DFT results

According to r2SCAN meta-GGA, RbUF4 in Pbcm (remark: the magnetic order is undecided) has a maximum atomic magnetic moment μ_max of 2.49 Bohr magnetons and a magnetization of 0.33 T.